pristine p(2×2)-reconstructed Si(100) with buckled dimers, I atom (bonded to Si; one of 3 alike) of intact adsorbed SiI4, surface coverage 0.85 nm⁻² / HSE06 ΔSCF on r²SCAN+rVV10 geometries (remark: not checked against measurements; at best metastable, as a reacted form is lower; less sure, as electrons probably drifted into a level that the hole pulls down) / EB(I 3d5/2) − EB(I 3d5/2, I bonded to Si in SiI4 gas): -1.16 eV
InGaZnO4 (amorphous, 6.9 surface OH per nm²), I atom (bonded to Si; accepting an H bond from O) of intact adsorbed SiH2I2, surface coverage 0.86 nm⁻² / HSE06 ΔSCF on r²SCAN+rVV10 geometries (remark: not checked against measurements; one small patch, and a learned potential made the glass; the surface is metastable, as it has a lower form; at best metastable, as a reacted form is lower) / EB(I 3d5/2) − EB(I 3d5/2, I bonded to Si in SiH2I2 gas): -1.17 eV
Ru(0001)-p(2×2)-O (θ = 1/4, hcp sites), I atom (bonded to Ti) of intact adsorbed TiI4, surface coverage 0.99 nm⁻² / r²SCAN ΔSCF on r²SCAN+rVV10 geometries (remark: not checked against measurements; partly dissociated, with a bond stretched by over 18%; at best metastable, as a reacted form is lower; a bond of the surface opens) / core-level I 3d5/2 binding-energy shift (relative to I bonded to Ti in gaseous titanium tetraiodide, after adding the adsorbate-free surface's work function): -2.19 eV / initial-state part of the I 3d5/2 shift (relative to I bonded to Ti in gaseous titanium tetraiodide, after adding the adsorbate-free surface's work function): -0.39 eV / final-state (screening) part of the I 3d5/2 shift (relative to I bonded to Ti in gaseous titanium tetraiodide, after adding the adsorbate-free surface's work function): -1.80 eV